Calculated properties

BEEF-vdW predicts that the neutral point defect V_{In} in La3InO3 (lanthanum indium oxide) (C2/m) (supercell size: 28 atoms) (remark: doubtful) has a N(E) within ~0.4 eV of E_F of 0.330 states/eV per atom.
OFR2 gives Sc2Mo2BC2 (P1) a N(E) within ~0.4 eV of E_F of 0.480 states/eV per atom.
r2SCAN meta-GGA gives Rh substituting for Ir in Ir4InSe8 (I-4m2) (1 in 8) a N(E) within ~0.4 eV of E_F of 0.471 states/eV per atom.
r2SCAN meta-GGA gives the neutral point defect In_{Ru} (next to 6 Ru and 8 Ta) in Ta-Ru-In compound Ta2Ru3In (P4/mmm) (supercell size: 24 atoms) a N(E) within ~0.4 eV of E_F of 0.751 states/eV per atom.